formula, system, theory, remark, co-adsorption energy of both molecules before reaction (negative if bound) [eV]
α-cristobalite SiO2(101) slab terminated by 4.9 single Si–OH groups per nm² of surface, "etch step (*O)3Si(NH2) + HF(g) + H2O(g) → (*O)3SiF + H2O(g) + NH3(g) (HF replacing NH2, with H2O as the proton's relay), 1.63 nm² cell", HSE06-D3(BJ)//r2SCAN+rVV10 with a CCSD(T) cluster correction, not checked against measurements; a proton is already shared or passed in the adsorbed state; other bonds change too, -1.40